Task: estimate the DFT (r2SCAN) result for the (310) face of Zr2TiSi2 (P4/mbm).
Answer: surface energy 2.11 J/m²

Q: What does DFT (r2SCAN) give for the (10-1) face of Ti5O7 (C2/m)?
A: The surface energy is 1.31 J/m².

Task: estimate the DFT (r2SCAN) result for the (001) face of Ti3Os2Cd2 (I4/mmm).
Answer: surface energy 0.70 J/m²

Q: What does DFT (r2SCAN) give for the (111) face of tau-Ti3Ni20B6 (spin-restricted)?
A: The surface energy is 2.44 J/m².

Task: estimate the DFT (r2SCAN) result for the (20-23) face of ZrWC2 (P63/mmc).
Answer: surface energy 2.67 J/m²

Q: What does DFT (r2SCAN) give for the (101) face of ScInTiO5 (Pnma)?
A: The surface energy is 0.84 J/m².

Task: estimate the r2SCAN+rVV10 result for the (110) face of Be2AlSbTe2 (Cc).
Answer: surface energy 0.74 J/m²

Task: estimate the DFT (r2SCAN) result for the (101) surface of LaAgOSe (P4/nmm).
Answer: surface energy 0.80 J/m²

Q: What does DFT (r2SCAN) give for the (201) face of W35C37 (Cm)?
A: The surface energy is 3.58 J/m².

Task: estimate the DFT (r2SCAN) result for the (20-21) surface of WC-type NbN (P-6m2).
Answer: surface energy 2.95 J/m²

Task: estimate the DFT (r2SCAN) result for the (111) face of Ac3Sb2N (Pnma).
Answer: surface energy 0.73 J/m²

Task: estimate the DFT (r2SCAN) result for the (021) face of Ba7Sr6Hg(O2)14 (P-1) (remark: may be polar).
Answer: surface energy 0.48 J/m²

Task: estimate the DFT (r2SCAN) result for the (101) surface of NbGaGe (Fdd2).
Answer: surface energy 1.71 J/m²

Task: estimate the r2SCAN+rVV10 result for the (0001) face of Cs3Sc8Zr4O8N8 (P3).
Answer: surface energy 0.22 J/m²

Q: What does DFT (r2SCAN) give for the (110) face of molybdenum monoboride (MoB) (I41/amd)?
A: The surface energy is 2.80 J/m².

Q: What does DFT (r2SCAN) give for the (10-11) surface of TiBeSi (P63/mmc)?
A: The surface energy is 2.19 J/m².

Q: What does r2SCAN+rVV10 give for the (016) face of Cd6ZnSb2Te4 (C2) (remark: may be polar)?
A: The surface energy is 0.45 J/m².

Q: What does DFT (r2SCAN) give for the (001) face of Sc3Ni2Ga9 (Immm) (spin-restricted)?
A: The surface energy is 1.19 J/m².

Q: What does DFT (PBEsol) give for the (111) face of Hf2TaSi2 (P4/mbm)?
A: The surface energy is 2.55 J/m².

Task: estimate the r2SCAN+rVV10 result for the (111) surface of MoHg7As6P6O (P1) (remark: may be polar).
Answer: surface energy 0.32 J/m²

Q: What does DFT (r2SCAN) give for the (112) face of SrNiIn4 (Cmcm) (spin-restricted)?
A: The surface energy is 0.75 J/m².

Q: What does DFT (r2SCAN) give for the (111) face of Sc2BO (Cmcm)?
A: The surface energy is 1.44 J/m².

Task: estimate the r2SCAN+rVV10 result for the (10-2) face of Cs6Pb5GaBr18 (P-1) (remark: perhaps lowered by a distortion).
Answer: surface energy 0.25 J/m²

Task: estimate the r2SCAN+rVV10 result for the (101) face of Ag2ZnSiSe4 (I-4).
Answer: surface energy 0.46 J/m²